DFT results

[hybrid DFT (HSE06)] sinoite (disilicon dinitride oxide), Cr substituting for Si, charge -2, spin 2, about C1 symmetry, nucleus: Cr with 1 O at 1.90 Å and 3 N at 1.97 to 2.10 Å, part of the defect and with the most spin (remark: transition-metal guests' couplings missed their lab check; the orbital term is left out, and may be large): principal ⁵³Cr hyperfine value (smallest in size) = 14.6 MHz, principal ⁵³Cr hyperfine value (middle in size) = 24.7 MHz, principal ⁵³Cr hyperfine value (largest in size) = 34.1 MHz, core-polarization part of the isotropic ⁵³Cr hyperfine coupling = 49.5 MHz